Calculated properties

The reaction N-AlMe(OiPr)* + NH2 → N-Al(OiPr)(CH2)* + NH3 (hydrogen abstraction by a radical; following N-H* + AlMe2(OiPr) → N-AlMe(OiPr)* + CH4; the grafted Al is bonded to one N and one NH2 of the surface) on (NH<sub>2</sub> + H)/AlN(10-10) at a coverage of one NH<sub>2</sub> on each surface Al and one H on each surface N (cell area 0.93 nm²) was studied in r2SCAN+rVV10, where its highest occupied level of the slab relative to the vacuum level before the reaction equals -5.24 eV, its E<sub>LUMO</sub> − E<sub>vac</sub> of the slab before reaction equals -1.06 eV and its Δμ<sub>⊥</sub> per cell (TS minus unreacted surface, positive toward vacuum) equals 0.13 e Å.

Within DFT (r2SCAN), one C atom captured by the Os monovacancy in OsAl [Pm-3m] (remark: not checked against measurements) is found to have a log10 of the vacancy-to-host-atom ratio at which half of the carbon is trapped at 100 °C of -4.4, a log10 of the vacancy-to-host-atom ratio at which half of the carbon is trapped at 400 °C of -2.8 and a log10 of the vacancy-to-host-atom ratio at which half of the carbon is trapped at 800 °C of -2.1.

Within B2GP-PLYP-D3(BJ)//ωB97X-D3(BJ), the gas-phase dissociative ionization e⁻ + n-C4F9 → n-C3F7⁺ + CF2 + 2 e⁻ (parent molecule: nonafluorobutyl radical) (remark: not checked against measurements) is found to have a thermochemical onset at 0 K of 11.41 eV.

Within TASK, interstitial H near the interface of pseudomorphic Ge on Si(001) (2.7 Å into the Si from interface 1, bonded to 1 Ge + 1 Si at charge +1, bonded to 1 Si at charge -1) (remark: one site in one model; shallow levels aren't counted) is found to have a stable charge state throughout the Ge band gap of -1 e.

Within ωB97M-V/SMD//B3LYP-D4, the acid-hydrolytic rupture of the Si–N linkage of Si(NH<sub>2</sub>)<sub>2</sub>(OH)-NH<sub>2</sub> (a molecular model of silicon nitride) by H<sub>3</sub>O⁺ in aqueous media (3 extra explicit H2O, [etchant] = 1 M, associative pathway) (remark: this method missed its lab check; a structure keeps a stray imaginary mode) is found to have a Gibbs free energy at 25 °C of adduct intermediate Int1 referenced to the infinitely separated reactants of -24.6 kJ mol⁻¹.

Within DFT (r2SCAN), an O atom (neighbours Ga at 1.81 Å (which has 4 O), Zn at 1.99 Å (4 O), In at 2.04 Å (3 O); 2.85 Å from the defect) at an O vacancy holding one H (charge 0; as H on metal; the missing O was bonded to 2 In and 1 Ga; nearest metals Ga at 1.7 Å, In at 1.9 Å, Ga at 3.3 Å, In at 3.4 Å and Zn at 3.7 Å) in InGaZnO<sub>4</sub> in a low-density amorphous state at 4.75 g/cm³ (remark: not checked against measurements; a learned potential made the glass; this form is never the stable one in HSE06) is found to have an A<sub>iso</sub>(¹⁷O) of -63.3 MHz, a principal ¹⁷O HFCC (smallest in magnitude) of -48.0 MHz, a principal value of A(¹⁷O) with the second-largest magnitude of -48.6 MHz and a ¹⁷O hyperfine coupling A<sub>zz</sub> (largest-magnitude principal value) of -93.2 MHz.

the gas-phase reaction Nb(NEtMe)5 → Nb(NHMe)(NEtMe)4 + C2H4 was studied in ωB97M-V//PBE0-D3(BJ) (remark: not checked against measurements), where its enthalpy of reaction at 298 K equals 71.8 kJ mol⁻¹, its free energy change ΔG for the reaction at 298 K, 1 bar equals 17 kJ mol⁻¹, its free energy change ΔG for the reaction at 500 K, 1 bar equals -20 kJ mol⁻¹ and its free energy change ΔG for the reaction at 700 K, 1 bar equals -56 kJ mol⁻¹.

Ge–H bond scission by HF<sub>2</sub>⁻(aq) in the GeH(GeH<sub>3</sub>)<sub>2</sub>-H cluster model of germanium (4 additional explicit water molecules, 1 M etchant, direct pathway without adduct formation) was studied in ωB97M-V/SMD//B3LYP-D4 (remark: this method missed its lab check; the change with temperature is unreliable; ωB97M-V's barriers for Ge and SiGe are far above those from measured etch rates), where its ΔG‡(80 °C, largest rise from reactants or any earlier minimum) equals 142.0 kJ mol⁻¹ and its log10 of the per-bond transition state theory rate in s⁻¹ at 80 °C in 1 M etchant equals -8.1.

An ordered alloy with zinc at a site fraction x = 1/16 on the silicon sublattice of Si (elemental silicon) [Fd-3m] (neutral Si<sub>15</sub>Zn supercell, space group F-43m, (111)[11-2] shear, all other stress components relaxed) was studied in DFT (r2SCAN), where its E<sub>strain</sub> at shear strain γ = 21% equals 97.0 meV/atom, its E<sub>strain</sub> at shear strain γ = 24.5% equals 129.3 meV/atom, its E<sub>strain</sub> at shear strain γ = 28% equals 163.8 meV/atom, its E<sub>strain</sub> at shear strain γ = 31.5% equals 200.0 meV/atom, its E<sub>strain</sub> at shear strain γ = 35% equals 237.5 meV/atom and its E<sub>strain</sub> at shear strain γ = 38.5% equals 274.3 meV/atom.

Within transition-state theory on ωB97M-V//r2SCAN+rVV10, the reaction O-H* + Hf(NMe2)4 → O-Hf(NMe2)3* + HNMe2 (Hf(NMe2)4 = tetrakis(dimethylamido)hafnium) at a full inhibitor layer of methoxytrimethylsilane (bound by SiMe3(OMe) + H* → SiC3H9* + CH4O; 2.5 per nm²), less one molecule per cell, on OH-terminated amorphous HfO<sub>2</sub> (6.7 OH nm⁻²) (1.19 nm² slab cell, gas phase at 10 Pa) (remark: not checked against measurements; from a constrained structure, not a true saddle; one patch of a glass that a learned potential made; with estimated vibrations) is found to have a log10(k/s⁻¹) from the adsorbed state at 250 °C of 12.2, a log10 of the back-reaction rate constant in s⁻¹ at 250 °C of 9.6 and a log10 of the reactive sticking probability at 250 °C of 0.0.

The reaction N-H* + RuO4 → N-RuO3(OH)* on amorphous Si<sub>3</sub>N<sub>4</sub> film surface with NH<sub>2</sub> and NH site densities of 4.3 and 4.3 nm⁻², respectively (1.16 nm² slab cell, gas phase at 10 Pa) was studied in transition-state theory on HSE06-D3(BJ)//r2SCAN+rVV10 (remark: r2SCAN+rVV10 missed its lab check on sticking probabilities; a lower path may exist; a spin crossing wasn't calculated; an electron probably moves on adsorption; its edge-sharing tetrahedra may be unusually reactive; its electronic state is in doubt; one patch of a glass that a learned potential made; the product can fall back, so it assumes a further step that takes 1 s; the slab has a lower form; with estimated vibrations), where its log10 of the site-normalized net reaction rate in s⁻¹ at 150 °C, with competing channels neglected equals -14.4, its log10 of the site-normalized net reaction rate in s⁻¹ at 250 °C, with competing channels neglected equals -14.2, its log10 of the site-normalized net reaction rate in s⁻¹ at 350 °C, with competing channels neglected equals -14.0 and its log10 of the site-normalized net reaction rate in s⁻¹ at 450 °C, with competing channels neglected equals -13.9.

Within B2GP-PLYP-D3(BJ)//ωB97X-D3(BJ), the gas-phase ion-pair formation e⁻ + SiEt(NMe2)2 → SiEt(NMe2)⁺ + NMe2⁻ + e⁻ (remark: not checked against measurements) is found to have a thermochemical onset at 0 K of 9.16 eV.

Within LAK on r2SCAN geometries, an O atom (bonded to 2 In and 1 Zn at 1.85 to 2.14 Å) in In-Ga-Zn oxide (amorphous, 2:3:1 metal atomic ratio) (defect-free, melt-quenched sample 1) (remark: such values missed their lab check; a learned potential made the glass) is found to have a C_Q(¹⁷O) of 2.82 MHz.

rutile TiO2 with 1 Ca for Ti and 2 F for O in 16 formula units (lowest arrangement found, stress-free, space group P1, the ideal rutile cell's axes a ≤ b, single domain at 0 K and fixed strain) was studied in r2SCAN+rVV10 with PBEsol's Born charges and ε∞ (remark: this method missed its lab check; the rutile cell can't hold a distortion that may lower it; the cell is polar, so this may be a frozen ferroelectric's response; undoped rutile TiO2 comes out much too soft), where its c-axis relative permittivity between −1 and +1 MV/cm equals 244, its field-induced polarization at 1 MV/cm along c (stiffer field polarity) equals 20.03 μC/cm2, its energy-storage density W at E = 1 MV/cm (E ∥ c, stiffer polarity) equals 9.06 J/cm³, its ΔP<sub>c</sub> at 1 MV/cm (E ∥ c, softer sense) equals 23.03 μC/cm2 and its stored energy density W at E = 1 MV/cm (E ∥ c, softer sense) equals 11.20 J/cm³.

Within r2SCAN+rVV10, wurtzite Al0.75Sc0.25N with Si on 6.25% of the cation sites and compensating vacancies on 2.08% of the cation sites ((0001) film at +1% biaxial strain, one quasi-random Al32Sc12Si3N48 cell) is found to have a mean Bader charge on Al atoms of 2.49 e, a mean Bader charge on Sc atoms of 1.90 e, a mean Bader charge on Si atoms of 3.13 e and a mean Bader charge on N atoms of -2.33 e.

the reaction cyclo[C(CHC)CHCHCHCH]* → CHCHC(CHC)CHCH* on Ni(111) was studied in rev-vdW-DF2 (remark: not checked against measurements), where its reaction energy with each species adsorbed separately equals 0.70 eV.